crystal & symmetry & case & functional & remark & result \\
\hline
Ni₇Si₃ & C2/m & - & RPBE & - & H adsorption energy (RPBE) -0.57 eV \\
(100)-oriented MnSn₂ surface & I4/mcm & slab: large & RPBE & - & H adsorption energy (RPBE) -0.46 eV; S adsorption energy (RPBE) -1.87 eV; DFT-RPBE ΔΔE_ads(H − S) 1.41 eV \\
Ta₄C₃ & R3m & - & RPBE & - & H adsorption energy (RPBE) -0.94 eV \\
(001)-oriented Y₂MnCo₂ surface & Immm & - & RPBE & - & H adsorption energy (RPBE) -0.47 eV; S adsorption energy (RPBE) -2.44 eV; DFT-RPBE ΔΔE_ads(H − S) 1.97 eV \\
(10-14)-oriented RbCd₄As₃ surface & R-3m & - & RPBE & relaxed again to a volume 9% larger than its try's & H adsorption energy (RPBE) 0.33 eV; O adsorption energy (RPBE) 0.82 eV; DFT-RPBE ΔΔE_ads(H − O) -0.49 eV \\
(010)-oriented WAlB MAB phase surface & - & - & RPBE & - & H adsorption energy (RPBE) -0.75 eV; DFT-RPBE OH adsorption energy -1.591 eV; RPBE adsorption energy of H relative to that of OH 0.84 eV \\
SrCu2Al3 & Cmcm & - & RPBE & −0.19 eV on another face & H adsorption energy (RPBE) -0.62 eV \\
(0001)-oriented D88 Zr₅Si₃ surface & - & - & RPBE & - & H adsorption energy (RPBE) -1.31 eV \\
(101)-oriented Ti3P-type La₃Ge surface & - & - & RPBE & - & H adsorption energy (RPBE) -0.82 eV \\
(010)-oriented YMgNi surface & Cmcm & - & RPBE & - & H adsorption energy (RPBE) -0.66 eV; DFT-RPBE CH₃ adsorption energy 0.44 eV; RPBE adsorption energy of H relative to that of CH₃ -1.10 eV \\
(01-12)-oriented PtB surface & R-3m & - & RPBE & - & H adsorption energy (RPBE) -0.45 eV \\
(130)-oriented Ti₄ZnN₂ surface & Cmcm & - & RPBE & - & H adsorption energy (RPBE) -1.04 eV \\
(011)-oriented CoNi₃Si₄ surface & Pm & - & RPBE & - & H adsorption energy (RPBE) -0.51 eV \\
(011)-oriented orthorhombic Fe₃B surface & - & - & RPBE & - & H adsorption energy (RPBE) -0.62 eV \\
Mg2Zr & C2/m & (001) surface & RPBE & - & H adsorption energy (RPBE) -0.43 eV \\
(120)-oriented ZnNi₉O₁₀ surface & P-1 & - & RPBE & - & H adsorption energy (RPBE) 0.27 eV \\
Ti2Mo & I4/mmm & (001) surface & RPBE & - & H adsorption energy (RPBE) -0.66 eV; DFT-RPBE OH adsorption energy -1.515 eV; RPBE adsorption energy of H relative to that of OH 0.85 eV \\
(110)-oriented B2 CoGa surface & - & - & RPBE & - & H adsorption energy (RPBE) -0.29 eV; N adsorption energy (RPBE) 0.45 eV; DFT-RPBE ΔΔE_ads(H − N) -0.74 eV \\
Nb₂Ni₅ & Ibam & - & RPBE & - & H adsorption energy (RPBE) -0.50 eV; S adsorption energy (RPBE) -2.26 eV; DFT-RPBE ΔΔE_ads(H − S) 1.76 eV \\
(110)-oriented In₂Se₂S surface & I4₁md & - & RPBE & relaxed again to a volume 13% larger than its try's & H adsorption energy (RPBE) 0.37 eV \\
(011)-oriented RhSi surface & Pnma & - & RPBE & - & H adsorption energy (RPBE) -0.16 eV; O adsorption energy (RPBE) 0.44 eV; DFT-RPBE ΔΔE_ads(H − O) -0.60 eV \\
ordered In₀.₅Al₀.₅Bi & I-42d & - & RPBE & relaxed again to a volume 9% larger than its try's & H adsorption energy (RPBE) 0.48 eV \\
(103)-oriented ScZr₂N₂ surface & Immm & - & RPBE & - & H adsorption energy (RPBE) -0.713 eV \\
(10-11)-oriented HfCu₂P₂ surface & P-3m1 & - & RPBE & - & H adsorption energy (RPBE) 0.55 eV; Cl adsorption energy (RPBE) -1.07 eV; DFT-RPBE ΔΔE_ads(H − Cl) 1.62 eV \\